Calculations on ZrO<sub>2</sub>:Ca (Pca2₁, 3.12% cation-site substitution, 1.56% of O sites vacant for charge balance) ((001) film at 0% biaxial strain, one quasi-random Zr31CaO63 cell, uniform polarization reversal with oxygen crossing the cation planes, through Pbcm) with r²SCAN+rVV10 yield a volume per cation site (at the transition state) of 33.29 Å³ and a computed band gap (at the transition state) of 3.67 eV.
Calculations on an O atom (bonded to 1 In and 2 Ga; 2.67 Å from the defect) at an O vacancy holding one H (charge +1; as H on metal; the missing O was bonded to 1 In and 3 Ga; nearest metals Ga at 1.6 Å, Ga at 2.3 Å, In at 2.4 Å, Ga at 2.5 Å and Ga at 3.1 Å) in amorphous indium gallium zinc oxide with an atomic ratio of In:Ga:Zn = 1:3:2 with HSE06 on r²SCAN geometries (remark: such values missed their lab check; a learned potential made the glass) yield a quadrupole coupling C_Q of ¹⁷O of 5.37 MHz.
With harmonic transition-state theory on optB88-vdW//rev-vdW-DF2, we obtain for CH<sub>2</sub>C(C)CH* → CH<sub>2</sub>CC* + CH* on CN-precovered Ru(0001) (3.9 CN/nm²) (1.02 nm² cell) (remark: the same calculation in rev-vdW-DF2 missed its lab check on clean surfaces' barriers; the layer rearranges into a higher form than its reference, and a lower one may exist) a log10 of the backward rate constant in s⁻¹ (300 °C, per site at unit coverages) of 4.3.
Calculations on the reaction Al(CH3CH(CH2)CH3)2* + ScCl3* → Al(CH3CH(CH2)CH3)2Cl* + ScCl2* on Al/Sc-terminated Al3Sc(111) with harmonic transition-state theory on r²SCAN+rVV10//rev-vdW-DF2 (remark: the same calculation in rev-vdW-DF2 missed its lab check on barriers) yield a log10 of the forward rate constant in s⁻¹ (200 °C, per site at unit coverages) of 0.7, a log10 of the forward rate constant in s⁻¹ (300 °C, per site at unit coverages) of 2.9, a log10 of the forward rate constant in s⁻¹ (400 °C, per site at unit coverages) of 4.4 and a log10 of the backward rate constant in s⁻¹ (300 °C, per site at unit coverages) of 9.8.
Calculations on SiH<sub>3</sub>(NiPr<sub>2</sub>) adsorbed on amorphous Al<sub>2</sub>O<sub>3</sub> with 7.2 F per nm² (coverage 0.90 per nm², intact) with r²SCAN+rVV10 (remark: one small patch, and a learned potential made the glass; the surface is metastable, as it has a lower form; a bond of the surface opens) yield a shortest bond from adsorbate N to surface Al of 2.12 Å, a largest change in Si-N bond length on adsorption of 0.097 Å, a largest change in C-N bond length on adsorption of 0.084 Å and a largest change in Si-H bond length on adsorption of -0.015 Å.
With rev-vdW-DF2//r²SCAN+rVV10, we obtain for the etch reaction MnCl2(s) + 2 Hhfac(g) → Mn(hfac)2(g) + 2 HCl(g) of solid MnCl<sub>2</sub> in R-3m (remark: only r2SCAN+rVV10 has a lab check's verdict) an overall reaction energy per atom removed of 1.57 eV.
Calculations on a C interstitial (C<sub>i</sub>) in AlNi<sub>3</sub> in Pm-3m, no. 221 (most stable site, C next to 6 Ni, C taken from CH4 with release of H2) with PBEsol on rescaled r²SCAN geometries (remark: not checked against measurements; run without spin, though r2SCAN would give the crystal moments) yield a solution energy (without zero-point energy) of 0.72 eV and a solution energy (with zero-point energy from r2SCAN) of 0.20 eV.
Calculations on the reaction 9 Cu(P(CH3)3)Cp(g) + 13 Al(CH3)3(g) → Cu9Al4(s) + 9 AlCp(g) + 9 P(CH3)3(g) + 39 CH3(g) with r²SCAN+rVV10//rev-vdW-DF2 (remark: this method missed its lab check, putting depositions too far uphill) yield an electronic reaction energy of 66.16 eV, a reaction free energy with each gas at 1 bar (200 °C) of 40.51 eV, a reaction free energy with each gas at 1 bar (300 °C) of 35.99 eV and a reaction free energy with each gas at 1 bar (400 °C) of 31.56 eV.
Calculations on the vacancy-Fe pair (VGa–FeGa) in GaN (charge -2, spin 3, about C1 symmetry, nucleus: Ga with 4 N at 1.92 to 1.96 Å, 4.5 Å from the atom with the most spin) with DD-PBE0 on HSE06 geometries yield a quadrupole coupling eQVzz/h of ⁶⁹Ga of 13.6 MHz and a net spin on the atom (in its Voronoi cell) of -0.004 electrons.
Calculations on the Σ35 (513)[11-2] symmetric tilt grain boundary in bcc W with RPBE (remark: the same calculation in r2SCAN missed its lab check) yield a grain boundary energy of 2.608 J/m².
Calculations on L12 Pt3Ga in Pm-3m (r2SCAN structure) with hybrid DFT (HSE06) (remark: the lattice has imaginary phonons at 295 K in one or more functionals) yield a ballistic conductance per area (across the (001) plane) of 0.656 ×10¹⁵ S/m², a ballistic conductance per area (across the (110) plane) of 0.638 ×10¹⁵ S/m² and a ballistic conductance per area (across the (111) plane) of 0.657 ×10¹⁵ S/m².
With hybrid DFT (HSE06), we obtain for a B-for-As substitution (BAs) in monoclinic As<sub>2</sub>Se<sub>3</sub> in P2<sub>1</sub>/c, no. 14 (on the 4e site with 3 Se neighbours at a mean 2.42 Å, with the pure elements as reservoirs) (remark: not checked against measurements) a formation energy with Fermi level in mid gap of 0.59 eV, a most stable charge with Fermi level in mid gap of 0.00 e and a formation energy with Fermi level at valence band top (charge 0) of 0.59 eV.
Calculations on the gas-phase reaction CF2O → CFO + F with a collision-limit estimate on ωB97M-V//PBE0-D3(BJ) with Lindemann falloff (remark: not checked against measurements) yield a log10 of an upper bound on the rate constant in s⁻¹ (300 °C, in 100 Pa of N2) of -33.6.
With DFT (r2SCAN), we obtain for an added oxygen atom in amorphous Ru<sub>70</sub>Ta<sub>30</sub> (in one cell, at the highest saddle of the easiest endless path, with nearby atoms Ta 1.96, Ta 1.97, Ru 2.12 Å away) (remark: a learned potential made the glass) a Bader charge of O of -1.21 e, a rough partial volume of O of 8.9 Å³ and a largest displacement of a host atom (one of Ta) of 0.45 Å.
With PBEsol ΔSCF on HSE06 geometries, we obtain for the mean line of the regular Al atoms inside the amorphous Al2O3 in a stack of Al<sub>2</sub>O<sub>3</sub> on arsenic-terminated (001) In<sub>0.5</sub>Ga<sub>0.5</sub>As (remark: one small model of the interface; the alloy is an ordered stand-in) a core-level Al 2p binding energy (from the valence band maximum of In0.5Ga0.5As, calibrated to one measured line) of 75.85 eV.
With HSE06 ΔSCF on r²SCAN+rVV10 geometries, we obtain for a Si atom (in C3H9Si; bonded to 3 C, and to O of the surface) of reacted SiMe3Cl (split into C3H9Si (on O) and Cl (on Hf)) on HfO<sub>2</sub>(001) (monoclinic, hydroxylated, bridging OH at 7.6 nm⁻²) (coverage 0.95 per nm²) (remark: its lab check passed, but had no case like this; other products may be lower) a core-level Si 2p3/2 binding energy (from the vacuum level of the adsorbate-free surface, calibrated to one measured line) of 105.94 eV.
With DFT (r2SCAN), we obtain for Co on Ta's site at the stacking fault on (0001) in TaSi2 in P6222 (with a shift of 1/6[2-1-10]) (remark: not checked against measurements; the guest's magnetic state differs between sites) a segregation energy (on the site nearest the fault plane, negative if bound) of 0.420 eV, a segregation energy (on the lowest site near the fault, negative if bound) of -0.144 eV and a change in the fault energy per 1% of sites (estimated for a dilute random solution) of -0.1 mJ/m².
With DFT (PBEsol), we obtain for Lu<sub>4</sub>C<sub>7</sub> in P2<sub>1</sub>/c, no. 14 (r2SCAN structure, axes a < c < b) (remark: its Fermi surface is small, so slight doping could change this greatly; it has a gap, or nearly one, in some functional, so may be no metal) a mean Fermi velocity of 4.98 ×10⁵ m/s.
With LAK on r²SCAN geometries, we obtain for an O atom (bonded to 1 In and 2 Ga; 3.01 Å from the defect) at interstitial H (charge -1; as a hydroxyl; nearest metals Ga at 2.2 Å, Ga at 2.3 Å, Ga at 2.6 Å, Zn at 2.7 Å and Ga at 2.8 Å) in InGaZnO<sub>4</sub> (amorphous, quench rate = 270 K/ps) (remark: such values missed their lab check; a learned potential made the glass; metals trap two of the electrons, and in HSE06 such forms are almost never as stable as charge +1; includes a lasting rearrangement of the glass) a quadrupole coupling C_Q of ¹⁷O of 5.28 MHz.
With DFT (r2SCAN), we obtain for the H-C pair (H<sub>i</sub>–C<sub>Si</sub>) in Si (net spin 0 μB at charge +1 and 1 μB at charge 0) (remark: one charge would lose its carrier to a band; such values missed their lab check) an emission width at 0 K (electron capture at charge +1) of 0.10 eV.
Calculations on N in place of one Ni atom in the top plane of the ferromagnetic Ni(111) surface (N relaxes off the site) with RPBE on rescaled rev-vdW-DF2 geometries (remark: the same calculation in rev-vdW-DF2 missed its lab check on pure metals; metastable, as the impurity lies lower away from the site) yield a substitution energy (N taken from gaseous NH3 minus 3/2 H2, Ni returned to ferromagnetic solid Ni) of 2.20 eV and a segregation energy (from the like site 4.0 Å deep, negative if this site is favored) of -0.78 eV.
With LC-ωPBE, we obtain for a germanium dangling bond back-bonded to three germanium atoms near the interface of SiO<sub>2</sub> with Ge(001) (0.7 Å into the Ge from interface 1, total charge 0, reaction: Ge• + H2 → Ge-H + H) (remark: one path at one site in one model; not checked against measurements) an energy of the initial state relative to the neutral dangling bond alone and H2 in the gas of 0.04 eV, an energy of the transition state relative to the neutral dangling bond alone and H2 in the gas of 1.38 eV, an energy of the final state relative to the neutral dangling bond alone and H2 in the gas of 1.24 eV and a reaction energy from separated reactants to separated products of 1.19 eV.
With hybrid DFT (HSE06), we obtain for a Fe-for-In substitution (FeIn) in ordered In<sub>0.125</sub>Al<sub>0.875</sub>N in Cm, no. 8 (an ordered alloy) (remark: this method missed its lab check on levels) an emission width at 300 K (hole capture at charge -1) of 0.59 eV.
Calculations on a Ti atom (bonded to 4 I, and to O of the surface) of intact adsorbed TiI4 on α-cristobalite SiO<sub>2</sub>(101) surface with 4.9 single silanol groups per nm² (coverage 0.61 per nm²) with r²SCAN+rVV10 yield a shortest bond length Ti-I of 2.58 Å, a longest bond length Ti-I of 2.64 Å, a bond length Ti-O (to the surface) of 2.26 Å and a height above the adsorbate-free surface's top heavy atom of 2.2 Å.